First-principles data

DFT (r2SCAN) run on α-quartz SiO2, V_O-H_i, net magnetization 0 μB (q = +1), 1 μB (q = 0) (remark: one charge is never the lowest (negative U); one vibration describes it poorly; from an extrapolated curve; such values missed their lab check) finished: mean number of phonons emitted (Huang–Rhys factor) on relaxing in charge state 0 from the charge +1 geometry = 160
DFT (r2SCAN) run on α-Al2O3 in #167, point defect Pt_Al, net magnetization 1 μB (q = -4), 0 μB (q = -5) (remark: it has rearranged away from the named sites; one charge is never the lowest (negative U); the same atoms are lower as another defect; an unsure charge correction; one vibration describes it poorly; such values missed their lab check) finished: mean number of phonons emitted (Huang–Rhys factor) on relaxing in charge state -4 from the charge -5 geometry = 39, ħω_eff, charge state q = -4, along the -4/-5 configuration coordinate = 42 meV, mean number of phonons emitted (Huang–Rhys factor) on relaxing in charge state -5 from the charge -4 geometry = 41, ħω_eff, charge state q = -5, along the -4/-5 configuration coordinate = 48 meV, luminescence band width at 0 K for capture of a hole by the defect with charge -5 = 0.50 eV
DD-r2SCAN run on β-Ga2O3, Al_Ga-V_O, with the O site 3-coordinated by Ga (⟨d⟩ = 1.91 Å) and the Ga site 6-coordinated by O (⟨d⟩ = 2.00 Å), net spin moment 0 μ_B at q = +2, 1 μ_B at q = +1, q = +2 metastable (remark: one charge is never the lowest (negative U); the pair isn't bound at some charges; one vibration describes it poorly; such values missed their lab check) finished: mean number of phonons emitted (Huang–Rhys factor) on relaxing in charge state +2 from the charge +1 geometry = 100, ħω_eff, charge state q = +2, along the +2/+1 configuration coordinate = 16 meV, ħω_eff, charge state q = +1, along the +2/+1 configuration coordinate = 24 meV
hybrid DFT (HSE06) run on hexagonal BN, point defect Al_B, net magnetization 0 μB (q = 0), 1 μB (q = -1) (remark: one charge is never the lowest (negative U); one vibration describes it poorly; from an extrapolated curve; such values missed their lab check) finished: mean number of phonons emitted (Huang–Rhys factor) on relaxing in charge state -1 from the charge 0 geometry = 43
DFT (r2SCAN) run on anatase (TiO2), point defect N_O, overall spin moment 1 μB when the defect charge is +2, 0 μB when it is +1, metastable arrangement when it is +1 (remark: one charge is never the lowest (negative U); it has rearranged away from the named sites; a lower electronic state was found; one vibration describes it poorly; such values missed their lab check) finished: mean number of phonons emitted (Huang–Rhys factor) on relaxing in charge state +2 from the charge +1 geometry = 51, ħω_eff, charge state q = +2, along the +2/+1 configuration coordinate = 20 meV, mean number of phonons emitted (Huang–Rhys factor) on relaxing in charge state +1 from the charge +2 geometry = 25, ħω_eff, charge state q = +1, along the +2/+1 configuration coordinate = 35 meV
HISS run on hexagonal La2O3 in P-3m1, Sn on La's site, net spin 0 μB at charge +1 and 1 μB at charge 0, in a metastable form at charge 0 (remark: one charge is never the lowest (negative U); one vibration describes it poorly; such values missed their lab check) finished: mean number of phonons emitted (Huang–Rhys factor) on relaxing in charge state +1 from the charge 0 geometry = 69, ħω_eff, charge state q = +1, along the +1/0 configuration coordinate = 33 meV, ħω_eff, charge state q = 0, along the +1/0 configuration coordinate = 23 meV
HISS run on GaN, O_N-S_N, net magnetization 1 μB (q = +1), 0 μB (q = 0) (remark: one charge is never the lowest (negative U); the pair isn't bound at some charges; one vibration describes it poorly; such values missed their lab check) finished: mean number of phonons emitted (Huang–Rhys factor) on relaxing in charge state +1 from the charge 0 geometry = 48, ħω_eff, charge state q = +1, along the +1/0 configuration coordinate = 27 meV, mean number of phonons emitted (Huang–Rhys factor) on relaxing in charge state 0 from the charge +1 geometry = 34, ħω_eff, charge state q = 0, along the +1/0 configuration coordinate = 29 meV, luminescence band width at 0 K for capture of a hole by the defect with charge 0 = 0.46 eV
DFT (r2SCAN) run on GaAs, N_As-V_As, overall spin moment 1 μB when the defect charge is 0, 0 μB when it is -1, metastable arrangement when it is 0 (remark: one charge is never the lowest (negative U); one vibration describes it poorly; from an extrapolated curve; such values missed their lab check) finished: mean number of phonons emitted (Huang–Rhys factor) on relaxing in charge state 0 from the charge -1 geometry = 49
DFT (r2SCAN) run on HfZrO4 in Pc, C on O's site, on the O site with 1 Hf + 2 Zr neighbours at a mean 2.11 Å, net spin 0 μB at charge 0 and 1 μB at charge -1, in a metastable form at charge -1 (remark: one charge is never the lowest (negative U); a lower electronic state was found; one vibration describes it poorly; such values missed their lab check) finished: mean number of phonons emitted (Huang–Rhys factor) on relaxing in charge state 0 from the charge -1 geometry = 22, ħω_eff, charge state q = 0, along the 0/-1 configuration coordinate = 51 meV, ħω_eff, charge state q = -1, along the 0/-1 configuration coordinate = 33 meV
DD-r2SCAN run on AlN, point defect C_Al, net magnetization 0 μB (q = +1), 1 μB (q = 0) (remark: one vibration describes it poorly; from an extrapolated curve; such values missed their lab check) finished: mean number of phonons emitted (Huang–Rhys factor) on relaxing in charge state 0 from the charge +1 geometry = 67
hybrid DFT (HSE06) run on monoclinic HfO2 in P21/c, Si on Hf's site next to a vacancy of O, on the O site with 3 Hf neighbours at a mean 2.08 Å, net spin 0 μB at charge 0 and 1 μB at charge -1 (remark: one vibration describes it poorly; such values missed their lab check) finished: mean number of phonons emitted (Huang–Rhys factor) on relaxing in charge state 0 from the charge -1 geometry = 22, ħω_eff, charge state q = 0, along the 0/-1 configuration coordinate = 48 meV, ħω_eff, charge state q = -1, along the 0/-1 configuration coordinate = 25 meV
hybrid DFT (HSE06) run on 4H-SiC in P63mc, S on C's site next to interstitial H, on the quasi-cubic site of C, net spin 0 μB at charge +3 and 1 μB at charge +2 (remark: a lower electronic state was found; it has rearranged away from the named sites; one charge is never the lowest (negative U); the pair isn't bound at some charges; one vibration describes it poorly; from an extrapolated curve; such values missed their lab check) finished: mean number of phonons emitted (Huang–Rhys factor) on relaxing in charge state +2 from the charge +3 geometry = 12